We ran PET-MAD-S 1.6 (machine-learned potential) on the neutral point defect Vac<sub>K</sub> in Pt<sub>2</sub>YKP<sub>2</sub> [Pmm2, orthorhombic] (24-atom supercell, referenced to the pure elements) and found that its ΔE<sub>f</sub> is 1.68 eV.

We ran DFT-r2SCAN on the neutral point defect Vac<sub>C</sub> in Sc<sub>2</sub>CO [R-3m, rhombohedral] (28-atom supercell, referenced to the pure elements) and found that its ΔE<sub>f</sub> is 1.57 eV.